Calculated properties

With r²SCAN, we obtain for the (100) surface of Al5NP3As (Imm2) (7.5 Å film) an ionization potential of 5.39 eV.
Calculations on Heusler AlAu2Sc with GGA-PBEsol yield a volume of 17.2 Å³/atom.
Calculations on W3Se5S (Cm, #8) with r2SCAN+D3(BJ) yield a volume of 20.2 Å³/atom.
Calculations on the cesium potassium bromide CsK2Br3 (P-3m1, #164) with r2SCAN+rVV10 yield a calculated widest gap near the Fermi level of 4.885 eV and a calculated gap between filled and empty levels of 4.885 eV.
Calculations on the indium manganese vanadium fluoride InMnVF6 (P312, #149) with GGA-PBEsol (remark: without LO-TO splitting) yield a highest zone-center phonon of 472 cm-1.
Calculations on a Co dopant on an Al site (next to 1 N) in Al2In6N5P3 (P1, #1) (site fraction 1/4) with r²SCAN yield a lattice constant a of 3.651 Å, a lattice constant b of 7.028 Å, a lattice constant c of 11.33 Å, a mean distance from the doped site to its nearest neighbour of 1.870 Å and a change in volume per atom of -1.764 %.
With r²SCAN, we obtain for a Sn dopant on an In site (10-fold site) in Ba-La-In compound BaLa3In2 (Pmc21, #26) (site fraction 1/8) a density of states within about 0.4 eV of the Fermi level of 0.954 states/eV per atom.
Calculations on the Li-Zr-Cu-Au compound LiZrCuAu3 (R3m, #160) with r²SCAN yield a formation energy of -0.27 eV/atom.
With rMS-RPBEl, we obtain for the tungsten phosphide WP4 (C2/c, #15) (remark: doubtful: it includes the strain energy of another functional's geometry) a formation energy of -0.21 eV/atom.
With HISS, we obtain for Zr3Cr2N5 (C2/m) a largest spin moment on one atom of 2.908 μB.
With GGA-PBEsol, we obtain for the Ti-Nb-Au compound TiNbAu8 (P4/m, #83) a calculated band gap of 0.00 eV.
Calculations on the (110) face of Ba-Pt-Ag compound Ba4PtAg2 (C2/m, #12) (13.5-Å-thick slab) with r2SCAN+D3(BJ)-ATM yield a density of states within about 0.2 eV of the Fermi level of 0.621 states/eV per atom.